{"formula": "Ta₂NiAs", "sg": "P2₁/m", "case": "(001) surface plane, spin-restricted", "xc": "DFT (PBEsol)", "work function [eV]": 3.65}
{"formula": "LaMg₄Ag₂", "sg": "P4₂/mnm", "case": "(111) surface plane", "xc": "r2SCAN meta-GGA", "work function [eV]": 3.32}
{"formula": "NiPdSi₂", "sg": "P2₁/m", "case": "(011) surface plane, spin-restricted", "xc": "r2SCAN meta-GGA", "work function [eV]": 4.76}
{"formula": "HfRe", "sg": "Pm3̄m", "case": "(310) surface plane", "xc": "r2SCAN meta-GGA", "work function [eV]": 3.70}
{"formula": "antiperovskite Y₃SnC", "case": "(110) surface plane", "xc": "r2SCAN meta-GGA", "work function [eV]": 2.61}
{"formula": "Cu₄Se₅S", "sg": "Pmmn", "case": "(100) surface plane", "xc": "r2SCAN meta-GGA", "work function [eV]": 5.38}
{"formula": "LiCaZn", "sg": "C2/m", "case": "(201) surface", "xc": "r2SCAN meta-GGA", "work function [eV]": 2.75}
{"formula": "AuCd3", "sg": "Pm-3m", "case": "(210) surface", "xc": "r2SCAN meta-GGA", "work function [eV]": 4.08}
{"formula": "Fe8In2Si", "sg": "C2/m", "case": "(51-1) surface", "xc": "r2SCAN meta-GGA", "work function [eV]": 4.53}
{"formula": "Ho₂Mo₂C₃", "sg": "C2/m", "case": "(001) surface plane", "xc": "r2SCAN meta-GGA", "work function [eV]": 4.25}
{"formula": "AuCu3-type NpPd₃", "case": "(110) surface plane", "xc": "r2SCAN meta-GGA", "work function [eV]": 3.70}
{"formula": "NbNi₅Cu₂", "sg": "I4/mmm", "case": "(116) surface plane, spin-restricted", "xc": "r2SCAN meta-GGA", "work function [eV]": 4.72}
{"formula": "ZrSn₂", "sg": "Fddd", "case": "(010) surface plane", "xc": "r2SCAN+rVV10", "work function [eV]": 4.49}
{"formula": "CuCoS₄", "sg": "P2₁/c", "case": "(010) surface plane", "xc": "r2SCAN meta-GGA", "work function [eV]": 5.15}
{"formula": "Zr₄Al₂S", "sg": "C2/m", "case": "(203̄) surface plane", "xc": "r2SCAN meta-GGA", "work function [eV]": 3.74}
{"formula": "Ti₃V₂Si₃", "sg": "P6₃/mcm", "case": "(101̄1) surface plane", "xc": "r2SCAN meta-GGA", "work function [eV]": 3.73}
{"formula": "A15 V₃Ni", "case": "(100) surface plane", "xc": "r2SCAN meta-GGA", "work function [eV]": 4.12}
{"formula": "Nb₈Fe", "sg": "Fmmm", "case": "(012) surface plane, spin-restricted", "xc": "r2SCAN meta-GGA", "work function [eV]": 3.59}
{"formula": "Mg₃Ir₂P₂", "sg": "Cmcm", "case": "(021) surface plane", "xc": "r2SCAN meta-GGA", "work function [eV]": 3.33}
{"formula": "tetragonal pentatungsten trisilicide", "case": "(321) surface plane", "xc": "r2SCAN meta-GGA", "work function [eV]": 4.45}
{"formula": "ScTcSn₄", "sg": "I4/mcm", "case": "(102) surface plane", "xc": "r2SCAN meta-GGA", "work function [eV]": 4.17}
{"formula": "ZnTi₃N₂", "sg": "P6₃/mmc", "case": "(101̄2) surface plane", "xc": "r2SCAN meta-GGA", "work function [eV]": 3.42}
{"formula": "bcc elemental tantalum", "case": "(310) surface plane", "xc": "r2SCAN meta-GGA", "work function [eV]": 3.84, "measured": "Ta (Im-3m): work function = 4.07 eV (thermionic emission)"}
{"formula": "Li₃MgZn", "sg": "Cmcm", "case": "(100) surface plane", "xc": "r2SCAN meta-GGA", "work function [eV]": 3.23}